Simulation summary

HfZr2Ta2O11 in C2 was studied in r²SCAN, where its G equals 41.6 GPa and its modulus of elasticity equals 116 GPa. Within r2SCAN+U, Ca5La3Cu8O16 in P4/mmm is found to have a total magnetic moment per atom of 0.00 μ_B/atom. Within HSE06 with spin-orbit coupling where it matters, at 300 K, ordered Ga0.2Al0.8As in #160 is found to have an electron density-of-states effective mass (HSE06) of 0.75 mₑ. Within r²SCAN, a (1 0 -2)-oriented surface of Cs2Ag in #11 is found to have a surface energy per unit area of 0.09 J/m^2. Within HSE06, CsBa2Br5 in #63 is found to have a total magnetic moment per atom of 0.00 μ_B/atom. Within Boltzmann equation in r2SCAN+rVV10, Be5Te4Se in I-4m2 (temperature: 300) is found to have a mean phonon thermal conductivity κ_ph at room temperature calculated using r2SCAN with van der Waals corrections of 41.3 W/(m K), a worst-direction phonon thermal conductivity k_ph at room temperature (Boltzmann transport, r2SCAN) of 27.42 W/(m K), a κ_L,max/κ_L,min at room temperature (r2SCAN, BTE) of 1.76, a mean fractional phonon linewidth at room temperature from r²SCAN Boltzmann transport calculations of 0.30 % and a fraction of the phonon thermal conductivity carried by interband tunneling at room temperature (r2SCAN BTE) of 0.32 %. Within a learned potential, on a structure that the potential relaxed and DFT didn't, CuSbTeSe in Pnma is found to have a volume after relaxation with a machine-learning interatomic potential instead of DFT of 25.77 Å³ per atom, a MLIP formation energy (MLIP-relaxed structure, no DFT relaxation) of -0.193 eV per atom and a MLIP energy above competing phases (MLIP-relaxed structure, no DFT relaxation) of 10 meV/atom. A (3 1 1)-oriented surface of HfPtZn2 in #225 was studied in r²SCAN, where its electron work function equals 4.27 eV. Within r²SCAN, a (0 1 0)-oriented surface of Cu13Al2SnS16 in #25 is found to have a surface energy per unit area of 0.42 J/m^2. Within r²SCAN, TiRu4Si3 in I41/amd is found to have a frequency increase Δω of the highest Raman mode on a linear contraction of 1% of 19.6 1/cm. CuMg5O6 in Pmma was studied in r2SCAN+U, where its bulk modulus equals 167 GPa. MgCo2O4 in Fd-3m (temperature: 300) was studied in HSE06, where its κ_L,c (300 K, BTE, HSE06) equals 72.05 W/(m K).